Computed values

Pb2ZrTiO6 [R3m], Er on Pb's site, on the 3a site with 9 O neighbours at a mean 2.77 Å / r²SCAN / dNN(Er–O) at q = +1: 2.19 Å / off-centre displacement of the Er atom at charge +1: 0.45 Å / dNN(Er–O) at q = 0: 2.20 Å / off-centre displacement of the Er atom at charge 0: 0.43 Å